Simulation summary

With r2SCAN+rVV10, we obtain for o-HfO2 (Pca2₁, polar) (clamped to the polar phase's (111) plane at -3% biaxial strain, in its own lowest orientation) an effective coordination number of Hf of 6.8, a mean bond length of Hf of 2.109 Å, an effective coordination number of O of 3.4 and a mean bond length of O of 2.108 Å. With r2SCAN+rVV10, we obtain for o-Hf0.5Zr0.5O2 (Pca2₁, polar) ((101) film at -2% biaxial strain, one quasi-random Hf16Zr16O64 cell) an effective coordination number of Hf of 6.8, a mean bond length of Hf of 2.119 Å, an effective coordination number of Zr of 6.8, a mean bond length of Zr of 2.131 Å, an effective coordination number of O of 3.4 and a mean bond length of O of 2.123 Å.